amorphous HfO2 film surface with an areal OH density of 6.7/nm², reaction C6H9* + H2O → BuCCH + OH* at a full inhibitor layer of 1-hexyne (bound by BuCCH + OH* → C6H9* + H2O; 5.0 per nm²), 1.19 nm² periodic slab, gas held at 10 Pa
functional: transition-state theory on r2SCAN+rVV10
remark: this method missed its lab check on layers' densities and losses; one patch of a glass that a learned potential made; other bonds change too; the reference surface relaxed to a lower form
Arrhenius activation energy of the reaction from the adsorbed state (250 °C): 0.56 eV
log10 of the prefactor of the reaction from the adsorbed state in s⁻¹ (250 °C): 13.3
log10 of the rate constant of the reaction from the adsorbed state in s⁻¹ (250 °C): 7.9
log10 of the reverse rate constant in s⁻¹ (250 °C): 4.6
log10 of the reaction probability per collision (250 °C): -1.0

amorphous SiO2 with 4.1 OH per nm², HfCl4 adsorbed on a full inhibitor layer of octylphosphonic acid (bound by OctPO3H2 + OH* → PC8H18O3* + H2O; 4.1 per nm²), less one molecule per cell,, 1.45 nm² cell
functional: optB88-vdW//r2SCAN+rVV10
remark: not checked against measurements; it binds more strongly between the inhibitors; one patch of a glass that a learned potential made; the reference layer relaxed to a lower form; the slab has a lower form
molecular adsorption energy (negative if bound): -0.77 eV

bare TiN(100) surface, reaction [C7H8N]* + MoO2Cl2 → Cl* + [C7H8N]MoO2Cl at a full inhibitor layer of p-toluidine (bound by toluidine → C7H8N* + ½ H2; 5.6 per nm²), less one molecule per cell,, 1.78 nm² supercell
functional: r2SCAN+rVV10
remark: not checked against measurements; from a constrained structure, not a true saddle; the top may be a constrained point on the way into the layer
transition-state energy (relative to the separated reactants): 1.36 eV

clean tungsten (110) surface, tris(methylcyclopentadienyl)yttrium adsorbed on a full inhibitor layer of (dimethylamino)trimethylsilane (bound by SiMe3(NMe2) → SiC5H14N* + ½ H2; 2.0 per nm²), 1.48 nm² supercell
functional: transition-state theory on rev-vdW-DF2//r2SCAN+rVV10
remark: not checked against measurements; with estimated vibrations
Arrhenius activation energy of molecular desorption (250 °C): 0.85 eV
log10 of the rate constant of molecular desorption in s⁻¹ (150 °C): 9.7
log10 of the rate constant of molecular desorption in s⁻¹ (250 °C): 11.7
log10 of the rate constant of molecular desorption in s⁻¹ (350 °C): 13.0

Ru(0001)-(2×2)-O (0.25 ML, hcp sites), reaction [C6H6N]* + MoO2Cl2 → Cl* + [C6H6N]MoO2Cl* at a full inhibitor layer of aniline (bound by aniline → C6H6N* + ½ H2; 4.0 per nm²), 1.76 nm² supercell
functional: rev-vdW-DF2//r2SCAN+rVV10
remark: not checked against measurements
reaction energy (from the separated reactants to the adsorbed products): 0.81 eV